Calculated properties

At the r2SCAN+rVV10 level, the reaction H2 → H* + H* (dissociative adsorption) on bare cubic TaN(100), distorted (1.54 nm² cell) (remark: this method missed its lab check on barriers; its electronic state is in doubt; other bonds change too; the ideal slab's distortion is peculiar to this cell) shows a transition-state energy relative to the adsorbed state of 0.32 eV, an E_TS relative to separated reactants of 0.11 eV, a reverse barrier of 1.29 eV and an overall energy barrier (largest rise from any state to a later one) of 0.32 eV. According to r2SCAN+rVV10, the reaction S-H* + InMe3 → S-InMe2* + CH4 (first ligand exchange) on zinc-blende ZnS(110), with one H2S for each top Zn, a third of them split into SH and H (1.22 nm² cell) (remark: this method missed its lab check on barriers) has a transition-state energy relative to the adsorbed state of 0.25 eV, an E_TS relative to separated reactants of -0.65 eV, a reverse barrier height with respect to the products in their adsorbed state of 2.21 eV and a max(E_j − E_i) over all states i and later states j of the reaction path, including the desorbed state of 0.25 eV.